First-principles data

At the PBEsol on HSE06 geometries level, the S_N-V_B complex in cubic BN (F-43m) (charge +1, spin 1/2, about Cs symmetry, nucleus: B with 3 N at 1.53 to 1.55 Å and 1 S at 1.89 Å, 3.08 Å from the atom with the most spin) (remark: may be spin-contaminated) shows an isotropic ¹¹B hyperfine coupling a of -11.9 MHz, an axial ¹¹B hyperfine coupling b (A∥ = a + 2b) of -2.91 MHz, a quadrupole coupling eQVzz/h of ¹¹B of 0.92 MHz and a net spin on the atom (in its Voronoi cell) of -0.033 electrons.